Computed values

the reaction SiH2Cl2* → SiH2Cl* + Cl* on Ni/Si-terminated NiSi(111) precovered with 2.6 Si per nm², 1.16 nm² cell by harmonic transition-state theory on rev-vdW-DF2 (remark: this method missed its lab check on clean surfaces' barriers) => log₁₀ of the forward rate constant kf (s⁻¹) at 200 °C 2.5, log₁₀ of the forward rate constant kf (s⁻¹) at 300 °C 4.2, log₁₀ of the forward rate constant kf (s⁻¹) at 400 °C 5.4, base-10 logarithm of the per-site reverse rate constant in s⁻¹ at 300 °C and unit coverages -1.7, log10 of the reactive sticking coefficient at 300 °C -8.3
O-covered Mo(110) (0.50 ML, threefold sites, 2×1), As atom (in AsH; bonded to H, and to 3 Mo of the surface) of reacted AsH3 (split into AsH (on Mo) and 2 × H (on Mo)), coverage 0.89 per nm² by PBEsol ΔSCF on r2SCAN+rVV10 geometries (remark: its lab check passed, but had no case like this; its calibration, in a metal, may not carry over; other products may be lower) => EB(As 3d5/2) (EF = 0, calibrated to one experimental line) 40.48 eV
pristine (100) surface of TiN, reaction [C2H3O2]* + MoF6 → F* + [C2H3O2]MoF5* at a full inhibitor layer of acetic acid (bound by AcOH → C2H3O2* + ½ H2; 5.6 per nm²), less one molecule per cell,, 1.78 nm² cell, gas at 10 Pa by transition-state theory on rev-vdW-DF2//r2SCAN+rVV10 (remark: not checked against measurements; other bonds change too; the product can fall back, so it assumes a further step that takes 1 s; with estimated vibrations) => log10 of net reaction events per site per second at 250 °C, disregarding competing reactions -16.0, log10 of net reaction events per site per second at 400 °C, disregarding competing reactions -12.4, log10 of net reaction events per site per second at 550 °C, disregarding competing reactions -10.2
tetragonal (P42/nmc) Hf0.5Zr0.5O2 with Ni on 6.25% of the cation sites and compensating vacancies on 3.12% of the O sites, stress-free, one quasi-random Hf15Zr15Ni2O62 cell by r2SCAN meta-GGA (remark: not checked against measurements; the tetragonal cell has distorted in this method) => shortest axis of the pseudocubic unit cell 5.082 Å, bpc (apc ≤ bpc ≤ cpc) 5.086 Å, longest pseudocubic lattice parameter 5.171 Å
substitutional defect (OH)_Se in an unsupported 2H-MoSe2 monolayer by HSE06 hybrid DFT (remark: depends on the cell's size; such values missed their lab check) => (0/−1) charge transition level above the VBM 2.01 eV, (0/−1) charge transition level below the CBM -0.03 eV, Fermi-level position of the 0/-1 charge-state transition, with the vacuum level as zero -3.71 eV
diamond (C), substitutional Cl (Cl_C), charge -1, 2 unpaired electrons, no free-carrier scattering by PBEsol (partly with r2SCAN force constants) + T-matrix and Boltzmann transport (remark: the same calculation in r2SCAN missed its lab check on dopants that give free carriers; leaves out scattering by the defect's spin or reorientation; from a small supercell, whose images affect the defect strongly; the force constants are rough) => 300 K lattice thermal conductivity at a defect density of 1E17 cm-3 2290 W/(m K), κph (T = 300 K, n_def = 1 × 10¹⁸ cm⁻³) 2120 W/(m K), lattice thermal conductivity (LTC) with 1 × 10^19 defects/cm^3 at room temperature 1400 W/(m K), lattice thermal conductivity at room temperature for a defect concentration of 1 × 10²⁰ cm⁻³ 542 W/(m K)
isolated neutral Nb–La atom pair, lowest electronic state found, relative to the separate atoms by scalar-relativistic r2SCAN (remark: not checked against measurements; r2SCAN's free La atom has a configuration that isn't the lowest in CCSD(T)) => interatomic potential at 1.8 Å 3.009 eV, interatomic potential at 2 Å -1.513 eV, interatomic potential at 2.2 Å -2.732 eV
wurtzite ZnO, Ag on the Zn site (Ag_Zn), charge +1, spin 1, about Cs symmetry, nucleus: Zn with 4 O at 1.95 to 2.02 Å, 3.42 Å from the atom with the most spin, mean of 3 alike by r2SCAN on HSE06 geometries (remark: the isotropic part lacks core polarization) => ⁶⁷Zn isotropic hyperfine interaction A_iso -5.18 MHz, axial component (A∥ − A_iso)/2 of the ⁶⁷Zn hyperfine tensor -0.61 MHz